BaSn$_2$O$_3$ [C2]
functional: r2SCAN meta-GGA
rms displacement along one axis at 0 K (Ba): 0.041 Å
rms displacement along one axis at 0 K (Sn): 0.041 Å
rms displacement along one axis at 0 K (O): 0.066 Å

Cr3Sn2Se8 [C2/m]
functional: r2SCAN meta-GGA
rms displacement along one axis at 0 K (Cr): 0.044 Å
rms displacement along one axis at 0 K (Sn): 0.040 Å
rms displacement along one axis at 0 K (Se): 0.043 Å

CuMnTeS [R3m]
functional: r2SCAN meta-GGA
rms displacement along one axis at 0 K (Cu): 0.052 Å
rms displacement along one axis at 0 K (Mn): 0.053 Å
rms displacement along one axis at 0 K (Te): 0.042 Å
rms displacement along one axis at 0 K (S): 0.055 Å

CdAl$_4$Sb$_4$S [R3m]
functional: r2SCAN+rVV10
rms displacement along one axis at 0 K (Cd): 0.047 Å
rms displacement along one axis at 0 K (Al): 0.054 Å
rms displacement along one axis at 0 K (Sb): 0.040 Å
rms displacement along one axis at 0 K (S): 0.054 Å